DFT results

monoclinic SrBiO₃ [P2₁/c, No. 14] was studied in PET-MAD corrected by r2SCAN, by classical dynamics, where its mean linear thermal expansion from 300 K to 1200 K in dynamics under a potential corrected by DFT equals 15.0 10⁻⁶/K.